Rb2NiMnBr6 (No. 225)
functional: r2SCAN+U+rVV10
E_f: -1.36 eV/atom

Rb2YBiS4 (No. 166)
functional: DD-r2SCANH with spin-orbit coupling
DD-r²SCANH direct–fundamental gap difference E_g,dir − E_g: 0.42 eV

K2CoMn2S4 (No. 72)
functional: r2SCAN+rVV10
volume: 21.9 A^3/atom

ZrReSi (I4/mmm)
functional: PBE
volume: 17.2 A^3/atom

Na2TiIrO6 (P21/c)
functional: r2SCAN+U
E_f: -1.97 eV/atom

Sr2Sb2O2S3 (P-1)
functional: r²SCAN
ε_∞ (r2SCAN): 6.57

Tl5Lu3Y2O10 (No. 12)
functional: HSE06+D3
volume: 16.3 A^3/atom

CsCu2ICl2 (Cmcm)
functional: r2SCAN+rVV10
E_f: -1.07 eV/atom